First-principles data

[r2SCAN] titanium nitride (space group No. 225), point defect Na_Ti, chemical potentials bounded by the elemental phases or spontaneous vacancy formation, competing compounds not considered (remark: not checked against measurements): solution energy (Ti-rich, Na from bulk Na) = 2.00 eV, solution energy (N-rich, Na from bulk Na) = -0.21 eV
[PBEsol] antipolar Pbca HfO2 co-doped with 12.5% V on the cation sublattice and 6.25% N on the anion sublattice, 0 GPa, Hf28V4O60N4 quasirandom supercell, single configuration (remark: not checked against measurements): calculated band gap (counting any defect levels) = 2.08 eV
[G0W0 from r2SCAN + r2SCAN relaxation energies] MgO (space group Fm-3m), P on Mg's site (remark: an unsure finite-size correction; the host's gap may be too narrow; not converged with the cell's size; not checked against measurements): transition level above valence band (+3/+1) = 4.08 eV
[PBE0-D3(BJ)/SMD//B3LYP-D4 with 12 explicit outer waters] dissociation equilibrium [Fe(C2H5NO2)(OH)(H2O)4]²⁺ ⇄ H⁺ + [Fe(C2H4NO2)(OH)(H2O)3]⁺ + H2O in aqueous medium, ligand, in any protonation state: glycinate (remark: the same calculation in ωB97M-V/SMD missed its lab check; the method's mean absolute error on like measurements is 2.2 log units): pKa at 25 °C = 0.1
[CCSD(T)//ωB97X-D3(BJ)] SnH2(NH2)⁺ formation from gas-phase SnH3(NH2) (e⁻ + SnH3(NH2) → SnH2(NH2)⁺ + H + 2e⁻) (remark: not checked against measurements): thermochemical threshold energy at 0 K = 10.02 eV
[B2GP-PLYP-D3(BJ)//ωB97X-D3(BJ)] dissociative (e,2e) reaction of gas-phase BCl(OH) leading to neutral B(OH) and the Cl⁺ ion (remark: not checked against measurements): thermochemical threshold energy at 0 K = 16.04 eV
[PBEsol on rescaled r2SCAN geometries] single O atom inserted into amorphous Mo2C, mean over sampled cells, zero-point vibrations neglected (remark: not checked against measurements; a learned potential made the glass): solution energy at the most stable site (per atom, from triplet O2 gas) = -2.62 eV
[dielectric-dependent range-separated hybrid r2SCAN] Re_Zr in free-standing monolayer β-ZrNCl (remark: such values missed their lab check): transition level above valence band (+2/+1) = 1.22 eV, transition level below conduction band (+2/+1) = 2.66 eV, transition level relative to the vacuum level (+2/+1) = -6.75 eV